DFT results

Calculations on an intermediate of the gas-phase ligand exchange MoO2I2 + AlCl3 → MoO2ClI + AlCl2I (singlet, with both the old and the new bonds) with PBE0-D3(BJ)//ωB97X-D3(BJ) (remark: not checked against measurements) yield a ΔH_298 with respect to the isolated reactants of -45.2 kJ mol⁻¹.

Calculations on the post-reactive complex for TiCl4 + Zn(C2H5)2 → Ti(C2H5)Cl3 + Zn(C2H5)Cl (ligand exchange, gas phase) (in the singlet electronic state) with ωB97M-V//ωB97X-D3(BJ) (remark: not checked against measurements) yield a ΔH_298 with respect to the isolated reactants of -74.6 kJ mol⁻¹.